Computed values

Crystal	Space group	System	Theory	Computed VBM–CBM gap [eV]
Li$_{2}$CuSn$_{2}$(001) surface	I4$_{1}$/amd	9.6 Å thick film	r²SCAN+SOC	0.00
LiCaAs	-	(001) film, about 8 Å thick, with Ba for the outermost Ca	HISS	0.87
cubic CaSiO3 perovskite	Pm-3m	-	EV93	4.18
YAu$_{3}$Ga$_{2}$	C2/m	-	HSE06	0.00
HgPb$_{3}$Te$_{4}$	Pm$\bar{3}$m	-	HSE06	0.00
CoCuSn$_{4}$	-	(11$\bar{2}$0)-oriented slab, ~9 Å slab cut parallel to the {110} planes of the cubic parent structure	HSE06	0.00
Zr3Ag5	-	(110) film, about 7 Å thick	r2SCAN	0.00
WNi2Cu	P4/mmm	-	WC	0.00
Zn$_{3}$Al$_{2}$Te$_{6}$	R3	-	HSEsol	2.32
Pd$_{2}$In$_{3}$(100) surface	P4/mbm	3.6 Å thick film	HSE06	0.00
CrCl$_{3}$	-	2D sheet	HSEsol	4.04
Y$_{3}$AsS$_{2}$(100) surface	Immm	5.9 Å thick film	r2SCAN	0.00